{"compound": "BS", "space_group": "Fm-3m", "method": "DFT-HSE06", "density of states within about 0.2 eV of the Fermi energy [states/eV per atom]": 0.228, "mean carrier speed at the Fermi energy [10⁵ m/s]": 15.47}
{"compound": "BaAuGe2", "space_group": "R-3m", "method": "AM05", "density of states within about 0.2 eV of the Fermi energy [states/eV per atom]": 0.329, "mean carrier speed at the Fermi energy [10⁵ m/s]": 6.730}
{"compound": "Hf2Nb2CN3", "space_group": "Pmm2", "method": "DFT-PBEsol", "density of states within about 0.2 eV of the Fermi energy [states/eV per atom]": 0.328, "G_H [GPa]": 154.8, "aggregate Young's modulus Y (VRH) [GPa]": 395.7, "Poisson's ratio (Voigt–Reuss–Hill average)": 0.278, "longitudinal acoustic velocity (polycrystalline average) [km s⁻¹]": 6.728, "shear sound speed (polycrystalline) [km s⁻¹]": 3.729}
{"compound": "SrPt2Hg3", "space_group": "P6/mmm", "system": "+3.38% shear deformation between [0001] and [11-20]", "method": "MS-B86bl", "density of states within about 0.2 eV of the Fermi energy [states/eV per atom]": 0.394, "E_strained − E_unstrained [meV per atom]": 3.081, "shearing stress [GPa]": 1.266}
{"compound": "ZrCdGa2", "space_group": "P4/mmm", "system": "at a pressure of 1.5 GPa", "method": "DFT-PBEsol", "density of states within about 0.2 eV of the Fermi energy [states/eV per atom]": 0.295, "mean carrier speed at the Fermi energy [10⁵ m/s]": 7.618}
{"compound": "Ti2NbGe3", "space_group": "P-6m2", "method": "DFT-HSE06", "density of states within about 0.2 eV of the Fermi energy [states/eV per atom]": 0.371}
{"compound": "In3B2As4Sb", "space_group": "R3m", "method": "PBEsol+D3(BJ)-ATM", "remark": "doubtful", "density of states within about 0.2 eV of the Fermi energy [states/eV per atom]": 0.130}
{"compound": "V5Ir", "space_group": "Cmmm", "method": "vdW-DF2", "density of states within about 0.2 eV of the Fermi energy [states/eV per atom]": 0.809}
{"compound": "TiSiTaC3", "space_group": "Imm2", "method": "DFT-r2SCAN", "density of states within about 0.2 eV of the Fermi energy [states/eV per atom]": 0.245, "direction-averaged Drude plasma frequency [eV]": 5.264, "direction-averaged ρλ [10⁻¹⁶ Ω m²]": 12.34}
{"compound": "NiF3", "space_group": "R-3c", "system": "in the unit cell of PdF3", "method": "BLYP", "density of states within about 0.2 eV of the Fermi energy [states/eV per atom]": 0.740, "largest local spin magnetic moment μ_spin [μ_B]": 0.926}
{"compound": "LaW2Al4", "space_group": "I4/mmm", "method": "DFT-r2SCAN", "density of states within about 0.2 eV of the Fermi energy [states/eV per atom]": 0.487}
{"compound": "TiRhAl2", "space_group": "P4mm", "system": "in the unit cell of TiAgAl2", "method": "AM05", "density of states within about 0.2 eV of the Fermi energy [states/eV per atom]": 0.796, "mean carrier speed at the Fermi energy [10⁵ m/s]": 2.487}
{"compound": "La2Co2PbSi", "space_group": "P4mm", "system": "in the unit cell of La2Co2GeSi", "method": "DFT (LDA)", "density of states within about 0.2 eV of the Fermi energy [states/eV per atom]": 0.724, "spin polarization around the Fermi energy [%]": 21.74, "largest local spin magnetic moment μ_spin [μ_B]": 0.339}
{"compound": "Sc2Te3", "space_group": "C2/c", "method": "DFT (LDA)", "density of states within about 0.2 eV of the Fermi energy [states/eV per atom]": 0.051}
{"compound": "YAg2Zn2", "space_group": "I4/mmm", "system": "(110)-plane biaxial strain: +2.4%, cell clamped out of plane", "method": "r²SCAN+D3(BJ)-ATM+SOC", "density of states within about 0.2 eV of the Fermi energy [states/eV per atom]": 0.507}
{"compound": "AgSb3", "space_group": "R-3m", "method": "optB88-vdW", "density of states within about 0.2 eV of the Fermi energy [states/eV per atom]": 0.552, "mean carrier speed at the Fermi energy [10⁵ m/s]": 9.387}
{"compound": "RuPd2NiGe2", "space_group": "P-4m2", "system": "+1% axial strain in the [001] direction", "method": "r²SCAN+rVV10", "density of states within about 0.2 eV of the Fermi energy [states/eV per atom]": 0.735, "E_strained − E_unstrained [meV per atom]": 0.739, "longitudinal stress in uniaxial tension (+) or compression (−) [GPa]": 1.531}
{"compound": "CaBa3", "space_group": "Fm-3m", "method": "MS-B86bl", "density of states within about 0.2 eV of the Fermi energy [states/eV per atom]": 1.641, "mean carrier speed at the Fermi energy [10⁵ m/s]": 1.955}
{"compound": "WGe2", "space_group": "I4/mmm", "system": "under biaxial strain of +1% in the (001) plane", "method": "OFR2", "density of states within about 0.2 eV of the Fermi energy [states/eV per atom]": 0.239, "mean carrier speed at the Fermi energy [10⁵ m/s]": 4.329, "E_strained − E_unstrained [meV per atom]": 2.809, "mean in-plane stress σ_∥ (positive = tensile) [GPa]": 4.032}
{"compound": "L11 CuNi", "method": "HISS", "density of states within about 0.2 eV of the Fermi energy [states/eV per atom]": 0.145, "spin polarization around the Fermi energy [%]": 40.17, "largest local spin magnetic moment μ_spin [μ_B]": 1.172}
{"compound": "Ag2AuSn2", "space_group": "P3m1", "method": "DFT-PBEsol", "density of states within about 0.2 eV of the Fermi energy [states/eV per atom]": 0.377, "elastic stiffness constant C11 [GPa]": 84.07, "elastic stiffness constant C12 [GPa]": 96.25, "elastic stiffness constant C13 [GPa]": 68.94, "elastic stiffness constant C33 [GPa]": 100.5, "elastic stiffness constant C44 [GPa]": 4.52}
{"compound": "Pt3SeS3Te2", "space_group": "P3m1", "system": "under biaxial strain of -2.4% in the (0001) plane", "method": "rVV10", "density of states within about 0.2 eV of the Fermi energy [states/eV per atom]": 0.338, "E_strained − E_unstrained [meV per atom]": 11.65, "mean in-plane stress σ_∥ (positive = tensile) [GPa]": -3.569}
{"compound": "L12 TaCo3", "space_group": "Pm-3m", "method": "DFT (LDA)", "density of states within about 0.2 eV of the Fermi energy [states/eV per atom]": 0.988, "mean carrier speed at the Fermi energy [10⁵ m/s]": 2.593}
{"compound": "Si3C", "space_group": "P-4m2", "system": "(001)-plane biaxial strain: +1.6%, cell clamped out of plane", "method": "DFT (LDA)", "density of states within about 0.2 eV of the Fermi energy [states/eV per atom]": 0.106}